First-principles data

DFT-PBEsol run on Al₆Ni₃Co₂Rh [P4mm] finished: lattice constant a = 2.868 Å, lattice constant c = 17.27 Å
PBEsol+D3(BJ) run on Hg₃Cd₃S₅Te [P3m1], Ga incorporated on the Hg sublattice (Ga_Hg) (site 3 of 3), 1/9 substitution (remark: doubtful) finished: net spin moment of the cell = 0.000 μB, largest spin moment on one atom = 0.000 μB
MACE-MPA-0 (machine-learned potential) run on Sn₄AgPd₂ [R3̄m] finished: bulk modulus = 65 GPa
DFT-HSE06 run on InScY₆N₈ [P2/m], P incorporated on the N sublattice (P_N) (site 3 of 4), 1/16 substitution finished: theoretical widest gap near the Fermi level = 1.333 eV, theoretical gap between filled and empty levels = 1.333 eV
DFT-PBEsol run on VTa₃ (110) [Fm3̄m], slab thickness = 6.8 Å finished: work function = 4.87 eV
DFT-PBEsol run on Ti4VN4 [I4/m], Mn substituting for V, 1 in 4 finished: density of states within about 0.4 eV of the Fermi level = 0.437 states/eV per atom, spin polarisation near the Fermi level = -6.03 %, net spin moment of the cell = 1.58 μB, largest spin moment on one atom = 1.390 μB
DFT-PBEsol run on Ni₂PdMn [P4/mmm], neutral Ni vacancy defect (Vac_Ni), vs. pure elements, 32 atoms/cell finished: formation energy = 1.77 eV
DFT-HSE06 run on SnNb₈ (100) [I4/mmm], slab thickness = 9.8 Å finished: density of states within about 0.2 eV of the Fermi level = 0.845 states/eV per atom
DFT-r2SCAN run on CoScBN (100) [P4/nmm], slab thickness = 8.2 Å finished: surface energy = 2.59 J/m²
DFT-r2SCAN run on Al₃GaCo₃ [R3̄m], In incorporated on the Ga sublattice (In_Ga), 1/4 substitution (remark: doubtful) finished: substitution energy = 1.03 eV
DFT-PBEsol run on Mg2CdHgSe4 [P1], Sb substituting for Hg, 1 in 4 (remark: doubtful: the moment doesn't fit the electron count, so bands are partly filled on this k-mesh) finished: net spin moment of the cell = 0.837 μB, largest spin moment on one atom = 0.273 μB
DFT-HSE06 run on MnCs₂F₂Cl₄ (100) [I4/mmm], slab thickness = 13.8 Å finished: surface energy = 0.09 J/m²
AM05 run on Al₄Cu₂Ti₃ [C2/m] finished: density of states within about 0.2 eV of the Fermi level = 0.616 states/eV per atom
DD-PBE0 run on Rb2PdH6 [Fm-3m], neutral H interstitial, 36-atom cell (remark: doubtful) finished: theoretical widest gap near the Fermi level = 3.252 eV
DFT-HSE06 run on Ni₂MoSi₃ [Pmc2₁], Fe incorporated on the Mo sublattice (Fe_Mo), 1/4 substitution finished: substitution energy = 1.28 eV
HSE12 run on ZnSc₃O [Pm3̄m] finished: density of states within about 0.4 eV of the Fermi level = 0.328 states/eV per atom